Task: estimate the HSE06 result for the (010) surface of Cd3HgSeTe3 (Cm) (9.1 Å film).
Answer: mean nearest-neighbor separation 2.705 Å, z_max − z_min of the slab's atomic positions 7.479 Å and separation of the closest pair of atoms 2.605 Å

Q: What does HSE06 give for the (101) surface of BeCu2I4 (I-42m) (21.0 Å film)?
A: The mean nearest-neighbor separation is 2.468 Å, the z_max − z_min of the slab's atomic positions is 20.09 Å and the separation of the closest pair of atoms is 2.370 Å.

Q: What does HSE06 give for the (11-20) surface of BeCdZnTe3 (P3m1) (6.4 Å film)?
A: The mean nearest-neighbor separation is 2.542 Å, the z_max − z_min of the slab's atomic positions is 5.084 Å and the separation of the closest pair of atoms is 2.371 Å.

Task: estimate the HSE06 result for a Ca₃SnSe₄(110) slab (P4/mmm, no. 123) (film 8.8 angstroms in thickness).
Answer: mean nearest-neighbor separation 2.926 Å, z_max − z_min of the slab's atomic positions 6.024 Å and separation of the closest pair of atoms 2.874 Å

Task: estimate the r²SCAN result for a Pd₄Cu₃In₂(010) slab (C2/m, no. 12) (film 6.0 angstroms in thickness).
Answer: mean nearest-neighbor separation 2.626 Å, z_max − z_min of the slab's atomic positions 4.456 Å and separation of the closest pair of atoms 2.481 Å

Task: estimate the r²SCAN+rVV10 result for a 2D form of PbAt₂ (P6₃mc, no. 186) (layer number N = 1).
Answer: mean nearest-neighbor separation 3.313 Å, thickness between the outermost atoms 3.948 Å and unit-cell edge length a 4.608 Å

Q: What does HSE06 give for a CsYCdBr₆(112̄0) slab (P312, no. 149) (film 7.2 angstroms in thickness)?
A: The mean nearest-neighbor separation is 2.746 Å, the z_max − z_min of the slab's atomic positions is 7.191 Å and the separation of the closest pair of atoms is 2.578 Å.

Task: estimate the HSE06+D3 result for a 2D form of ordered Sr₀.₅Ca₀.₅I₂ (P2/m, no. 10) (2 monolayers).
Answer: mean nearest-neighbor separation 3.179 Å, thickness between the outermost atoms 10.69 Å and mean interlayer distance 7.100 Å